{"compound": "YVO3", "space_group": "Pnma", "method": "DFT-r2SCAN", "heat of formation [eV/atom]": -3.31}
{"compound": "Cu2Sb3", "space_group": "R-3c", "method": "OFR2", "remark": "doubtful: it includes the strain energy of another functional's geometry", "heat of formation [eV/atom]": 0.08}
{"compound": "Zn2CdS3", "space_group": "Cmc21", "method": "DFT (LDA)", "remark": "doubtful: it includes the strain energy of another functional's geometry", "heat of formation [eV/atom]": -0.84}
{"compound": "Ge2SbAsF10", "space_group": "P1", "method": "rev-vdW-DF2", "heat of formation [eV/atom]": -2.22}